Calculated properties

* amorphous gallium zinc oxide with an atomic Ga:Zn ratio of 1:5, Zn atom (bonded to 4 O; to 5 O without the defect; 2.77 Å from the defect) at interstitial H (charge -1; as H on metal; nearest metals Zn at 1.6 Å, Zn at 1.6 Å, Zn at 2.8 Å, Zn at 2.9 Å and Zn at 3.2 Å): r²SCAN (remark: such values missed their lab check; a learned potential made the glass; usually not the lowest form at this charge; includes a lasting rearrangement of the glass; the sign means little, as η is near 1) quadrupole coupling C_Q of ⁶⁷Zn -26.6 MHz, field-gradient asymmetry η 0.95
* amorphous mixed oxide of indium, gallium and zinc in the atomic proportions 1:3:6, Zn atom (bonded to 4 O; 3.68 Å from the defect) at an O vacancy holding one H (charge -1; as H on metal; the missing O was bonded to 1 Ga and 3 Zn; nearest metals Zn at 1.5 Å, Ga at 1.7 Å, Zn at 2.0 Å, Zn at 2.3 Å and Ga at 3.5 Å): r²SCAN (remark: such values missed their lab check; a learned potential made the glass; metals trap two of the electrons, and in HSE06 such forms are almost never as stable as charge +1) quadrupole coupling C_Q of ⁶⁷Zn 28.0 MHz, field-gradient asymmetry η 0.89
* amorphous indium zinc oxide with an atomic In:Zn ratio of 1:2, Zn atom (bonded to 4 O; 2.64 Å from the defect) at an O vacancy (charge +2; the missing O was bonded to 2 In and 1 Zn; nearest metals In at 2.1 Å, Zn at 2.2 Å, In at 2.3 Å, Zn at 2.6 Å and Zn at 3.2 Å): LAK on r2SCAN geometries (remark: such values missed their lab check; a learned potential made the glass) quadrupole coupling C_Q of ⁶⁷Zn 28.5 MHz
* amorphous gallium zinc oxide with an atomic Ga:Zn ratio of 1:2, Zn atom (bonded to 3 O; to 4 O without the defect; 2.11 Å from the defect) at an O vacancy holding one H (charge -1; as H on metal; the missing O was bonded to 1 Ga and 3 Zn; nearest metals Zn at 1.3 Å, Ga at 1.7 Å, Zn at 2.0 Å, Zn at 2.1 Å and Zn at 3.2 Å): HSE06 on r2SCAN geometries (remark: such values missed their lab check; a learned potential made the glass; it may ionize in a larger cell; metals trap two of the electrons, and in HSE06 such forms are almost never as stable as charge +1) quadrupole coupling C_Q of ⁶⁷Zn 43.4 MHz
* amorphous indium zinc oxide with an atomic In:Zn ratio of 1:5, Zn atom (bonded to 5 O; to 4 O without the defect; 3.94 Å from the defect) at interstitial H (charge -1; as a hydroxyl; nearest metals Zn at 2.3 Å, Zn at 2.3 Å, Zn at 2.6 Å, In at 2.6 Å and In at 2.6 Å): LAK on r2SCAN geometries (remark: such values missed their lab check; a learned potential made the glass; metals trap two of the electrons, and in HSE06 such forms are almost never as stable as charge +1) quadrupole coupling C_Q of ⁶⁷Zn 25.1 MHz
* amorphous In-Ga-Zn oxide (In:Ga:Zn = 2:1:3), Zn atom (bonded to 6 O; 2.87 Å from the defect) at interstitial H (charge +1; as a hydroxyl; nearest metals Ga at 2.5 Å, In at 2.5 Å, Ga at 2.8 Å, Zn at 2.9 Å and In at 2.9 Å): HSE06 on r2SCAN geometries (remark: such values missed their lab check; a learned potential made the glass) quadrupole coupling C_Q of ⁶⁷Zn -13.0 MHz